First-principles data

Calculations on GaN in the flat-layer P6_3/mmc-type hexagonal structure (planarity imposed), 20.8% of cation sites occupied by Sc (stress-free, one quasi-random Ga38Sc10N48 cell) with LDA (remark: not checked against measurements) yield an energy relative to the wurtzite phase of 289.1 meV per formula unit. Calculations on the reaction CH3NH2* → CH2NH2* + H* on Si/Ti-terminated C54-TiSi2(131) (axes a < b < c) with optB88-vdW//rev-vdW-DF2 (remark: not checked against measurements) yield a reaction energy (each species adsorbed separately) of 0.41 eV. With HSE06, we obtain for Nd-substituted m-phase HfO$_2$ (P21/c) with a Nd cation fraction of 18.8% and a compensating O-vacancy fraction of 4.69% (stress-free, one quasi-random Hf26Nd6O61 cell) (remark: not checked against measurements; 4f levels left out) a calculated band gap (counting any defect levels) of 5.52 eV. With ωB97M-V//ωB97X-D3(BJ), we obtain for the gas-phase reaction e + SeCl → Se⁺ + Cl + 2e (remark: not checked against measurements) a thermochemical threshold energy at 0 K of 12.43 eV.